First-principles data

[r2SCAN+rVV10] chlorine-functionalized SiO2(101) in the α-cristobalite phase with 4.9 Cl per nm², reaction Mo(PhEt)2 → Mo(PhEt)* + PhEt (Mo(PhEt)2 = bis(ethylbenzene)molybdenum), surface cell area 1.63 nm²: Bader charge of the reacting Cl atom at the transition state = -0.81 e, Bader charge of the reacting Mo atom at the transition state = 0.93 e